HISS run on La2Rh2Pd in P4/mbm, (100) surface, 3.7 Å film finished: theoretical band gap = 0.00 eV
HSE run on AlCuSTe in Cc finished: theoretical band gap = 2.55 eV
HSE12s run on Al3Cu2CoZrHf2 in Amm2, (010) slab, slab thickness = 5.6 Å finished: theoretical band gap = 0.00 eV
HSEsol run on CrB-type titanium monoboride, (100) slab, slab thickness = 6.5 Å finished: theoretical band gap = 0.00 eV [expt.: bulk TiB (Pnma): band gap 0 eV (a metal, no gap)]
r2SCAN+SOC run on MoW6 in Fmmm, (100) slab, slab thickness = 7.9 Å finished: theoretical band gap = 0.00 eV
HSEsol run on ordered Mg0.2Cd0.2Hg0.6S in R3m finished: theoretical band gap = 0.99 eV
HSE run on PtFeTa4 in P4/mcc, (101) slab, slab thickness = 3.9 Å finished: theoretical band gap = 0.00 eV
evGW0@r2SCAN run on SnAl2I6 in R3 finished: theoretical band gap = 3.70 eV
HSE run on Al8Ni4Pt2IrCu in C2/m finished: theoretical band gap = 0.00 eV
HSE run on ZnAu3 in P-6m2, (11-20) slab, slab thickness = 8.7 Å finished: theoretical band gap = 0.00 eV
HSE run on Cu5Ag in Amm2, (110) slab, slab thickness = 6.7 Å finished: theoretical band gap = 0.00 eV
HSE run on ordered Ba0.5Ca0.5F in R-3m, (11-20) slab, slab thickness = 10.9 Å finished: theoretical band gap = 0.00 eV